r²SCAN+rVV10 predicts that monoclinic SrSbF [P21/m] has a reflectance (λ = 450 nm) of 46 %, a reflectance (λ = 550 nm) of 57 %, a reflectance (λ = 633 nm) of 60 % and a reflectance (λ = 650 nm) of 61 %. DFT (r2SCAN) predicts that monoclinic Ti-Ir-Ga compound Ti4IrGa [C2/m] has a reflectance (λ = 450 nm) of 51 %, a reflectance (λ = 550 nm) of 59 %, a reflectance (λ = 633 nm) of 58 % and a reflectance (λ = 650 nm) of 58 %. DFT (r2SCAN) predicts that monoclinic magnesium palladium phosphide (Mg3Pd7P4) [C2/m] has a reflectance (λ = 450 nm) of 43 %, a reflectance (λ = 550 nm) of 42 %, a reflectance (λ = 633 nm) of 48 % and a reflectance (λ = 650 nm) of 50 %. r²SCAN+rVV10 predicts that orthorhombic CuScGeTe3 [Cmcm] has a reflectance (λ = 450 nm) of 49 %, a reflectance (λ = 550 nm) of 51 %, a reflectance (λ = 633 nm) of 50 % and a reflectance (λ = 650 nm) of 50 %. DFT (r2SCAN) predicts that cubic Ta-Mo-Rh compound Ta2MoRh [Fm-3m] has a reflectance (λ = 450 nm) of 64 %, a reflectance (λ = 550 nm) of 58 %, a reflectance (λ = 633 nm) of 54 % and a reflectance (λ = 650 nm) of 54 %. DFT (r2SCAN) gives tetragonal La-Mg-Al compound LaMg8Al4 [I4/mmm] a reflectance (λ = 450 nm) of 75 %, a reflectance (λ = 550 nm) of 77 %, a reflectance (λ = 633 nm) of 76 % and a reflectance (λ = 650 nm) of 76 %. DFT (r2SCAN) predicts that Mg2NiIr3Ge4 [P-4m2] has a reflectance (λ = 450 nm) of 52 %, a reflectance (λ = 550 nm) of 59 %, a reflectance (λ = 633 nm) of 56 % and a reflectance (λ = 650 nm) of 56 %. DFT (r2SCAN) gives Sr2Ga3Sn [Fmmm] a reflectance (λ = 450 nm) of 41 %, a reflectance (λ = 550 nm) of 53 %, a reflectance (λ = 633 nm) of 49 % and a reflectance (λ = 650 nm) of 48 %.